Q: What does PBEsol give for double perovskite Ba2CuOsO6?
A: The magnetic moment is 0.13 μB/atom.

Task: estimate the LDA+U result for vanadium oxydifluoride (Imm2) (ferromagnetic alignment).
Answer: magnetic moment 0.25 μB/atom

Task: estimate the r2SCAN result for WFe2Pt (I-4m2).
Answer: magnetic moment 0.96 μB/atom

Task: estimate the PBEsol result for Mn2CuGe (P4/mmm) (↑↑↓↓ spin order).
Answer: magnetic moment 0.00 μB/atom

Task: estimate the HSE06 result for BaCo2Ge (P6_3/mmc) (P = 6 GPa) (remark: doubtful).
Answer: magnetic moment 0.90 μB/atom

Task: estimate the HSE03 result for HfMoSe3Te (Pm).
Answer: magnetic moment 0.36 μB/atom

Task: estimate the LDA result for Sr2CrSbO6 (C2/m) (ferromagnetic alignment).
Answer: magnetic moment 0.30 μB/atom

Task: estimate the optB86b-vdW result for PuRh2 (Fd-3m).
Answer: magnetic moment 1.57 μB/atom

Q: What does SCAN give for VPtS4 (P-3m1)?
A: The magnetic moment is 0.17 μB/atom.

Q: What does HSE06 give for UPtSb (P6_3/mmc)?
A: The magnetic moment is 0.92 μB/atom.

Q: What does PBEsol give for ScTiCu4 (P4/mmm)?
A: The magnetic moment is 0.05 μB/atom.

Task: estimate the optB88-vdW+SOC result for PdF2-type nickel fluoride (Pa-3).
Answer: magnetic moment 0.67 μB/atom

Task: estimate the optPBE-vdW result for MnCo5Ga6 (Cmmm) (cell parameters taken from MnCo5Al6).
Answer: magnetic moment 0.04 μB/atom

Q: What does PBEsol give for GeCu2O4 (C2/c) (biaxial ε_∥ = -1.5%, (110) plane) (remark: doubtful: it relaxed to a cell whose proportions differ from the given one's by over 8%)?
A: The magnetic moment is 0.00 μB/atom.

Q: What does rVV10 give for VBr2Cl (Ama2) (cell parameters taken from TiBr2Cl)?
A: The magnetic moment is 0.50 μB/atom.

Q: What does PBEsol give for YFeB (P4/nmm) (biaxial ε_∥ = +2%, (001) plane) (remark: doubtful)?
A: The magnetic moment is 0.03 μB/atom.

Q: What does PBEsol give for Fe2CoPt3 (P2/m)?
A: The magnetic moment is 1.46 μB/atom.

Q: What does PBEsol give for Cr3Au5 (Cmmm) (remark: not the ground state)?
A: The magnetic moment is 1.51 μB/atom.

Task: estimate the vdW-DF-cx+U result for CdMnS2 (Cm).
Answer: magnetic moment 0.00 μB/atom

Task: estimate the HISS result for MnRuNi2Al4 (P4/mmm).
Answer: magnetic moment 0.38 μB/atom

Q: What does SOGGA11 give for Zr2FeIn3 (P6_3/mmc) (cell parameters taken from Zr2FeAl3)?
A: The magnetic moment is 0.10 μB/atom.

Q: What does PBEsol give for Cu2Co2In3Sn (Pmm2)?
A: The magnetic moment is 0.24 μB/atom.

Task: estimate the HSE06 result for FeRh3Ni3 (I4mm) (cell parameters taken from FeCo3Ni3).
Answer: magnetic moment 1.22 μB/atom

Q: What does rev-vdW-DF2 give for TiReS4 (P-3m1) (P = 1 GPa)?
A: The magnetic moment is 0.00 μB/atom.

Q: What does PBEsol give for Mn2Rh3Ge (P-3m1)?
A: The magnetic moment is 1.49 μB/atom.

Task: estimate the PBEsol result for VCo4Al3 (P4/mmm).
Answer: magnetic moment 0.26 μB/atom

Task: estimate the HSE06 result for SnMn2F6 (P-31m).
Answer: magnetic moment 1.11 μB/atom

Q: What does r²SCAN+rVV10 give for SrCuO2 (Cmcm)?
A: The magnetic moment is 0.25 μB/atom.

Q: What does r2SCAN give for PrVOSe2 (C2/m) (-1.5% (001) biaxial strain, out-of-plane dimension fixed)?
A: The magnetic moment is 0.80 μB/atom.

Task: estimate the PBEsol result for CmPt2 (Fd-3m) (uniaxial strain ε = -1% along [111]).
Answer: magnetic moment 2.31 μB/atom

Q: What does AM05 give for iron telluride (Cmcm)?
A: The magnetic moment is 0.00 μB/atom.

Task: estimate the r2SCAN result for triiron boride (Pnma).
Answer: magnetic moment 1.71 μB/atom